First-principles data

compound; system; theory; remark; result
(001)-oriented SrVO3/P4mm-BaTiO3/SrVO3 heterostructure with SrO-terminated electrodes under short-circuit boundary conditions; single-domain TiO2-terminated slab, 17 cation layers thick, cubic perovskite SrVO3 constrained to the slab's in-plane lattice, abrupt contacts; r²SCAN+rVV10; not checked against measurements; "out-of-plane strain in the film's middle (relative to the bulk at the same in-plane lattice) -0.8 %; mean out-of-plane polar cation-anion offset in the bulk 0.14 Å"
amorphous Al2O3 surface with an OH density of 7.2 nm⁻²; butylphosphonic acid adsorbed, surface cell area 1.11 nm², p = 10 Pa; transition-state theory on rev-vdW-DF2//r²SCAN+rVV10; "not checked against measurements; one patch of a glass that a learned potential made; the slab has a lower form"; log10 of the equilibrium fractional coverage by the intact molecule, ignoring reactions (250 °C) 0.0